Calculated properties

compound	system	method	remark	thermodynamic charge-state transition energy (+3/+2) measured from the valence band top of amorphous ZrO2 [eV]
O vacancy with added H near the amorphous ZrO2/amorphous Al2O3 interface	1.9 Å into the a-Al2O3 from interface 1	r²SCAN	one site in one model; one charge is only metastable; the passivant doesn't stay bonded at the defect; includes a wider rearrangement of the stack; the same calculation in HSE06 missed its lab check	4.19